1. CrAu3 (space group Pm-3m): PBEsol density of states within about 0.2 eV of the Fermi level 0.489 states/eV per atom, mean Fermi velocity 4.802 10⁵ m/s, spin polarisation near the Fermi level 4.14 %, shear modulus (Hill average) 25.47 GPa, Young's modulus (Hill average) 72.49 GPa, elastic constant C11 175.8 GPa